Computed values

## Rb$_3$InP$_2$ (Ibam, orthorhombic)
r2SCAN results
formation energy from the elements: -0.50 eV atom⁻¹

## La$_3$Co$_2$O$_7$ (Imm2, orthorhombic)
r2SCAN+U results
formation energy from the elements: -2.81 eV atom⁻¹

## AlPO$_4$ (aluminium orthophosphate) (P6$_3$mc, hexagonal)
r2SCAN results
formation energy from the elements: -2.84 eV atom⁻¹
experiment: AlPO4 (phase not stated): formation enthalpy -1733.8 kJ/mol (single crystal, 298 K)

## guyanaite (chromium(III) oxyhydroxide) (Pmn2$_1$, orthorhombic)
PBE results
formation energy from the elements: -1.61 eV atom⁻¹
experiment: Cr2O3(H2O) (phase not stated): formation enthalpy -358 kcal/mol (298 K)

## MgFeCo$_2$ (Fm$\bar{3}$m, cubic)
r2SCAN results
formation energy from the elements: 0.09 eV atom⁻¹

## Cs$_2$CdNiF$_6$ (Fm$\bar{3}$m, cubic)
r2SCAN+U results
formation energy from the elements: -2.67 eV atom⁻¹

## Li$_2$CoO$_3$ (C2/m, monoclinic)
r2SCAN+U results
formation energy from the elements: -1.60 eV atom⁻¹

## LuNiBe$_2$Si (I4mm, tetragonal)
r2SCAN results
formation energy from the elements: -0.41 eV atom⁻¹

## La$_2$CuFeO$_6$ (R$\bar{3}$, rhombohedral)
r2SCAN results
formation energy from the elements: -2.55 eV atom⁻¹

## Cs$_2$LiLuF$_6$ (Fm$\bar{3}$m, cubic)
PBE0 results
formation energy from the elements: -3.44 eV atom⁻¹

## KOs(PO4)2 (C2/m)
HSE06 results
formation energy from the elements: -1.91 eV atom⁻¹

## NaAlS$_2$ (C2/c, monoclinic)
r2SCAN+rVV10 results
formation energy from the elements: -1.42 eV atom⁻¹

## CsLu$_5$Se$_8$ (Immm, orthorhombic)
r2SCAN+rVV10 results
formation energy from the elements: -2.08 eV atom⁻¹

## Li$_2$Pt$_2$S$_5$ (C2/m, monoclinic)
r2SCAN+rVV10 results
formation energy from the elements: -0.71 eV atom⁻¹

## NaLiB$_2$O$_4$ (I$\bar{4}$, tetragonal)
r2SCAN results
formation energy from the elements: -2.42 eV atom⁻¹

## BaMg$_2$Cu$_2$Sn$_2$ (R$\bar{3}$m, rhombohedral)
r2SCAN results
formation energy from the elements: -0.21 eV atom⁻¹

## YBiTe$_3$ (P2$_1$/m, monoclinic)
r2SCAN+rVV10 results
formation energy from the elements: -0.94 eV atom⁻¹

## K$_2$OsSnH$_6$ (P3m1, trigonal)
r2SCAN results
formation energy from the elements: -0.14 eV atom⁻¹

## Sr$_2$CaF$_6$ (Immm, orthorhombic)
r2SCAN0 results
formation energy from the elements: -4.31 eV atom⁻¹

## MgPdBr$_6$ (R3, rhombohedral)
r2SCAN+rVV10 results
formation energy from the elements: -0.83 eV atom⁻¹

## Ce3Ni2B2N3 (I4/mmm), no spin
r2SCAN results
formation energy from the elements: -1.22 eV atom⁻¹

## LiAgFeF$_6$ (C2, monoclinic)
r2SCAN+U results
formation energy from the elements: -2.25 eV atom⁻¹

## tetragonal WO3 (P4/ncc)
r2SCAN+D4 results
formation energy from the elements: -2.33 eV atom⁻¹
experiment: WO3 (yellow, P21/c): formation enthalpy -840 kJ/mol (298 K)

## Fe$_2$AlB$_2$ (P4/mbm, tetragonal)
r2SCAN results
formation energy from the elements: -0.30 eV atom⁻¹